Calculated properties

Calculations on KSc$_{3}$S$_{5}$ in P2$_{1}$/m with r2SCAN+rVV10 yield a theoretical bandgap of 1.61 eV. With r2SCAN+U, we obtain for Li$_{3}$Mn$_{2}$TaO$_{6}$ in Fddd a maximum on-site magnetic moment of 4.20 μB, a magnetization of 0.00 T and an energy of the lowest non-ferromagnetic order relative to the ferromagnetic state of -46 meV per magnetic atom. Calculations on CdAlSiP$_{3}$ in P2$_{1}$ with r2SCAN+rVV10 yield an atomic volume of 20.8 Å³/atom. Calculations on ZrGa$_{4}$ in P4/mmm (spin polarization neglected) with r2SCAN meta-GGA yield an atomic volume of 17.6 Å³/atom. Calculations on Ti2V4N5 in Cmmm with r2SCAN meta-GGA yield a G of 172 GPa and a modulus of elasticity in tension of 413 GPa. With r2SCAN+U, we obtain for CoSc$_{2}$O$_{4}$ in Pnma a bulk modulus of 91 GPa. With HSEsol, we obtain for ThZrO4 in P21 a net magnetic moment μ of 0.00 μB/atom. Calculations on BiAlSn$_{6}$O$_{16}$ in P2 with r2SCAN meta-GGA yield a bulk modulus of 195 GPa. Calculations on AcNi$_{2}$B$_{2}$ in I4/mmm with DFT (PBEsol) yield a density ρ of 8.74 g/cm3, a decomposition energy ΔE$_{d}$ (compound minus competing phases) of 126 meV/atom and an electronic density of states at the Fermi level N(E$_{F}$) of 0.58 per eV per atom. Calculations on Hg$_{8}$VMo$_{7}$O$_{32}$ in P2 with r2SCAN meta-GGA yield a ΔH$_{f}$ of -1.56 eV atom⁻¹. With r2SCAN meta-GGA, we obtain for a neutral O vacancy in Zr34Mo2O37 in Amm2 a change in net magnetic moment per vacancy of 1.95 μB. With r2SCAN meta-GGA, we obtain for PdAl$_{2}$ in Fm$\bar{3}$m an atomic volume of 17.1 Å³/atom.